LiCrSnO4 (#74) was studied in HSE06 hybrid DFT, where its calculated energy band gap equals 4.05 eV.
Within DFT (PBE), CrMnSb2 (#51) is found to have a D_calc of 7.20 g/cm³, a decomposition energy (negative if stable) of 58 meV atom⁻¹, an E_coh per atom of 3.30 eV/atom and a DOS at the Fermi level of 0.47 per eV per atom.
Within r2SCAN+rVV10, SiPS2 (#10) is found to have a net magnetic moment μ of 0.00 Bohr magnetons per atom.
Within HSE06 hybrid DFT, CsYCd3Te5 (#160) is found to have a calculated direct band gap of 1.93 eV.
Cs2AgO (#12) was studied in HSE06 hybrid DFT, where its calculated energy band gap equals 1.62 eV.
TaRhP (#62) (compare: mixture) was studied in LDA against the same mixture, where its LDA energy relative to the mixture of competing phases equals -7 meV atom⁻¹.
SrLa2Mg2Sn3 (#123) was studied in r2SCAN meta-GGA, where its D_calc equals 5.02 g/cm³, its decomposition energy (negative if stable) equals 125 meV atom⁻¹, its E_coh per atom equals 3.48 eV/atom and its DOS at the Fermi level equals 0.81 per eV per atom.
As4S7 (#12) was studied in r2SCAN+D4, where its D_calc equals 2.77 g/cm³ and its decomposition energy (negative if stable) equals 146 meV atom⁻¹.
Within r2SCAN+rVV10, CsRbCl (#129) is found to have a mean atomic volume of 56.1 Å3/atom.
Os2TiSi (#225) was studied in DFT (PBE), where its D_calc equals 13.77 g/cm³, its E_coh per atom equals 7.27 eV/atom and its DOS at the Fermi level equals 0.04 per eV per atom.
Mn2Th4Sb3N4 (I4/mmm) was studied in r2SCAN meta-GGA, where its D_calc equals 8.52 g/cm³, its decomposition energy (negative if stable) equals -59 meV atom⁻¹, its E_coh per atom equals 5.83 eV/atom and its DOS at the Fermi level equals 0.16 per eV per atom.
LaAsOSe2 (P21/m) was studied in r2SCAN meta-GGA, where its D_calc equals 5.45 g/cm³, its decomposition energy (negative if stable) equals 10 meV atom⁻¹ and its E_coh per atom equals 4.71 eV/atom.
Within HSE06 hybrid DFT, Na3CuF4 (#5) is found to have a calculated direct band gap of 4.44 eV.
LiCuMnS2 (#10) was studied in HSE06 hybrid DFT, where its net magnetic moment μ equals 0.00 Bohr magnetons per atom.
BaFeAlO4 (#173) was studied in r2SCAN+U+rVV10, where its mean atomic volume equals 15.5 Å3/atom.
Al2SeS2 (#15) was studied in HSE06 hybrid DFT, where its calculated direct band gap equals 3.26 eV and its D_calc equals 3.61 g/cm³.
K2MnSe4 (#122) was studied in r2SCAN meta-GGA, where its maximum atomic magnetic moment μ_max equals 4.20 μ_B, its saturation magnetic polarisation J_s equals 0.00 T and its energetic preference for ferromagnetism over the lowest-lying alternative ordering equals -42 meV per magnetic atom.
Within r2SCAN+rVV10, NaV2F6 (#162) is found to have a D_calc of 3.51 g/cm³, a decomposition energy (negative if stable) of 27 meV atom⁻¹, an E_coh per atom of 5.00 eV/atom and a DOS at the Fermi level of 0.65 per eV per atom.
Within r2SCAN meta-GGA, LiGd5Tl2N2 (P4/mmm) is found to have a compression modulus of 81 GPa.
Within r2SCAN+rVV10, W2Be10C7 (#164) is found to have a net magnetic moment μ of 0.00 Bohr magnetons per atom.
LuCoSi (#194) was studied in r2SCAN meta-GGA, where its D_calc equals 8.99 g/cm³, its decomposition energy (negative if stable) equals 151 meV atom⁻¹, its E_coh per atom equals 5.14 eV/atom and its DOS at the Fermi level equals 0.76 per eV per atom.
Within r2SCAN meta-GGA, La4NiPtSb4 (#11) is found to have a D_calc of 7.49 g/cm³, a decomposition energy (negative if stable) of 19 meV atom⁻¹, an E_coh per atom of 4.93 eV/atom and a DOS at the Fermi level of 0.15 per eV per atom.
LiRhSe2 (#160) was studied in DFT (PBEsol), where its D_calc equals 5.72 g/cm³.
Within HSE06 hybrid DFT, CsTl2GaF6 (#8) is found to have a calculated energy band gap of 5.69 eV.
MnHfO2F2 (#109) was studied in r2SCAN+U, where its D_calc equals 6.47 g/cm³ and its decomposition energy (negative if stable) equals 50 meV atom⁻¹.
Experiment gives CdGeO3 (diopside type, C2/c) a density of 5.7 g/cm³ (direct density measurement). CdGeO3 ilmenite (R-3) was studied in r2SCAN meta-GGA, where its D_calc equals 6.83 g/cm³, its decomposition energy (negative if stable) equals 10 meV atom⁻¹ and its E_coh per atom equals 4.33 eV/atom.
Within r2SCAN+rVV10, RbFeF4 (#57) is found to have a net magnetic moment μ of 0.00 Bohr magnetons per atom.
Within r2SCAN+rVV10, Ca2VWO6 (#14) is found to have a maximum atomic magnetic moment μ_max of 1.77 μ_B, a saturation magnetic polarisation J_s of 0.00 T and an energetic preference for ferromagnetism over the lowest-lying alternative ordering of -94 meV per magnetic atom.
BaMnP (#129) was studied in r2SCAN meta-GGA, where its heat of formation equals -0.92 eV/atom.
TiVBr2Cl2 (#13) was studied in r2SCAN+rVV10, where its D_calc equals 3.91 g/cm³, its decomposition energy (negative if stable) equals 129 meV atom⁻¹ and its E_coh per atom equals 4.02 eV/atom.
Measurements on Se0.5Te0.5 (alloy, P3121) find an optical gap of 0.75 eV (approximate, nominal composition, optical absorption). TeSe (P1) was studied in HSE06 hybrid DFT, where its calculated direct band gap equals 1.12 eV.
LiZnFeV2O8 (#8) was studied in r2SCAN+U, where its mean atomic volume equals 11.3 Å3/atom.